First-principles data

## zinc-blende InP (space group F-43m), Si on In's site next to a vacancy of P, in its lowest form at each charge
HSE06 results
remark: the pair may not be bound; a charge isn't stable at this strain
CTL (+2/+1) referenced to the valence band edge, cell volume changed hydrostatically by +1.5%: 0.791 eV
(+2/+1) transition level above the valence band maximum under +2% biaxial (001) in-plane strain, for the lowest-energy orientation: 0.656 eV